DFT results

[HSE] Ca₂HgAs₂ in #36: energy of formation = -1.0 eV/atom
[r2SCAN+rVV10] anti-K2NiF4-type Ca₄Sb₂O: mean mass of the heavier carrier = 0.47 mₑ
[isotropic Eliashberg theory in PBEsol] TaNb₂GaB₄ in #187: superconducting temperature by isotropic Eliashberg theory = 0.5 K
[r²SCAN] SrHf₃Sn₅ in #191: density = 8.37 g/cm³, energy above competing phases = 148 meV/atom, cohesive energy = 4.45 eV/atom, states at Fermi level = 0.49 per eV per atom
[r²SCAN] NaAlSiO₄ in #82: hydrostatic piezoelectric coefficient = 0.0 pC/N, largest piezoelectric shear coefficient = 27.6 pC/N, largest coupling of a shear thickness vibration = 17.6 %
[HSE06+D3] Hf2S in P63/mmc: density = 11.75 g/cm³, energy above competing phases = 137 meV/atom; vs measured: density = 11 g/cm³ (x-ray)
[r2SCAN+rVV10] KAuS in #63: calculated Kane energy of the transition across the least direct gap = 0.50 eV
[r2SCAN+rVV10, for one domain at 0 K] Ba₂CaI₃Br₃ in #189: size of the longitudinal piezoelectric coefficient d along c = 0.0 pC/N